BaMgNa$_2$V$_2$O$_8$ in P-3, trigonal by PET-OMAD-S (machine-learned potential) -> lowest optical phonon frequency at Γ (imaginary shown as negative) 37.48 cm⁻¹
Co$_3$Si in Pm-3m, cubic, +1.5% (111) biaxial strain, out-of-plane dimension fixed by HISS -> lowest optical phonon frequency at Γ (imaginary shown as negative) 174.8 cm⁻¹
antifluorite Mg$_2$Si, biaxially strained by -1.5% in the (110) plane by DFT-r2SCAN -> lowest optical phonon frequency at Γ (imaginary shown as negative) 267.2 cm⁻¹
W$_3$Ta$_8$Mo in Immm, orthorhombic, under 4 GPa pressure by DFT-r2SCAN -> lowest optical phonon frequency at Γ (imaginary shown as negative) 104.3 cm⁻¹
AsF$_4$ in P1, triclinic, under 4.5 GPa pressure by MACE-MPA-0+D3(BJ) (machine-learned potential) -> lowest optical phonon frequency at Γ (imaginary shown as negative) 68.75 cm⁻¹
SrLuAuS$_3$ in Cmcm, orthorhombic by DFT-r2SCAN -> lowest optical phonon frequency at Γ (imaginary shown as negative) -33.26 cm⁻¹
LaZn$_2$Ge$_2$ in P-3m1, trigonal by MACE-MPA-0 (machine-learned potential) -> lowest optical phonon frequency at Γ (imaginary shown as negative) 47.33 cm⁻¹
Ti2Ru3In in P4/mmm by PET-MAD-S 1.6 (machine-learned potential) -> lowest optical phonon frequency at Γ (imaginary shown as negative) 92.37 cm⁻¹